vacuum-separated ZrO2 (111) slab containing 5 cation planes and constructed from the non-centrosymmetric orthorhombic structure (space group Pca2_1), polar axis [001], (1×2) surface cell of 92 Å² with 1 × (F⁻ adsorbed on the P+ surface, F substituted for O on the P− surface) by one-shot HSE06 on r2SCAN+rVV10 orbitals and geometries (remark: not checked against measurements; the k-mesh can miss a band edge) → ionization potential of the positively poled surface 7.32 eV, VBM depth below the vacuum level of the negative polar face 7.84 eV, E_vac − E_CBM at the positive polar face 2.51 eV, P− surface electron affinity 3.03 eV, computed band-gap energy (counting any surface states) 4.8 eV
m-HfO2 (-111) slab in vacuum (P21/c, 4 cation layers), unpassivated by r2SCAN+rVV10 (remark: not checked against measurements; the k-mesh can miss a band edge) → IP (average of both sides) 6.84 eV, χ (mean of both faces) 2.56 eV, computed band-gap energy (counting any surface states) 4.3 eV